Compound & Symmetry & Case & Theory & Remark & ΔE$_f$ [eV per atom] \\
\hline
Ag$_7$Ni$_3$ & C2/m & - & N12 & - & 0.2 \\
SnGe$_{12}$Si$_3$ & Pm & - & PET-OMat-S (machine-learned potential) & - & 0.0 \\
CaH2Te2 & P-3m1 & - & RPA@r²SCAN & - & -0.5 \\
MgNi$_2$Zn$_3$Si$_2$ & P3m1 & - & PET-OMat-S (machine-learned potential) & - & -0.2 \\
LaPd$_4$Al$_2$ & I4/mmm & - & DFT (PBEsol) & - & -0.8 \\
Ru$_8$Si & I4/mmm & - & HSE06 hybrid DFT & - & 0.0 \\
Cs3Na2Cl3IBr & I-4m2 & - & r²SCAN+D4 & doubtful: it includes the strain energy of another functional's geometry & -2.0 \\
MgCd$_2$Hg$_2$Te$_5$ & C2/m & - & DFT-LDA & doubtful: it includes the strain energy of another functional's geometry & -0.3 \\
Pt2Mg3 & P-3m1 & - & vdW-DF2 & - & -0.9 \\
ZrTaS$_2$Te$_2$ & P3m1 & - & SOGGA & doubtful: it includes the strain energy of another functional's geometry & -0.9 \\
Ag$_2$ZnO$_4$ & Fd$\bar{3}$m & - & DFT-LDA & doubtful: it includes the strain energy of another functional's geometry & -0.5 \\
Sb$_3$AsTe$_3$ & R$\bar{3}$m & - & PET-OMat-S (machine-learned potential) & doubtful: it includes the strain energy of another functional's geometry & -0.1 \\
Pb$_2$Sn$_2$ZnS$_5$ & R3m & - & DFT (PBEsol) & - & -0.5 \\
V$_3$PdN & Pm$\bar{3}$m & - & RPA@r²SCAN & doubtful: it includes the strain energy of another functional's geometry & -0.7 \\
WTiCrC$_3$ & P$\bar{6}$m2 & P-6m2 order with 0% unlike pairs & r²SCAN-L & doubtful: it includes the strain energy of another functional's geometry & -0.1 \\
Ti$_3$V$_3$Ir$_2$ & R32 & - & r²SCAN+rVV10 & - & -0.6 \\